* Pr3 Si2 (R3̄): DFT (PBEsol) volume per atom 26.9 Å³/atom
* Cu3AuS2 (R-3m): HSE06 hybrid DFT volume per atom 21.6 Å³/atom
* F2 Ga3 O6 Sb1 (Cmmm): optB86b-vdW volume per atom 10.8 Å³/atom
* Cr7 O32 Pb8 Si1 (P1): r2SCAN meta-GGA volume per atom 14.7 Å³/atom
* Al1 In1 Sb2 (P4̄m2): r2SCAN+rVV10 volume per atom 31.8 Å³/atom
* FePd (C2/m): r2SCAN meta-GGA volume per atom 13.7 Å³/atom
* Ir4 Mn5 Pd1 Rh1 (P4/mmm): r2SCAN meta-GGA volume per atom 13.7 Å³/atom
* SnH₆C₂P₂O₆ (P31c): r2SCAN+rVV10 volume per atom 12.1 Å³/atom
* Pt2 Rh1 Si1 (Cmcm): r2SCAN meta-GGA volume per atom 15.0 Å³/atom
* Ba3Sr4IClF12 (P-6): r2SCAN meta-GGA volume per atom 18.5 Å³/atom
* Ac2Pd2O7 (Fd-3m): r2SCAN meta-GGA volume per atom 14.0 Å³/atom
* Ag2 Cl8 Mg1 Sn2 (C2): r2SCAN+rVV10 volume per atom 23.9 Å³/atom
* B2 C1 La1 (Pbam): r2SCAN meta-GGA volume per atom 12.3 Å³/atom
* Cu3 Ge1 Mg2 (P4₁32): r2SCAN meta-GGA volume per atom 14.6 Å³/atom
* N3 O1 Y4 (P4/mmm): r2SCAN meta-GGA volume per atom 14.4 Å³/atom
* Ca23 K1 O32 Ta1 Zr3 (Cm): r2SCAN0 volume per atom 14.4 Å³/atom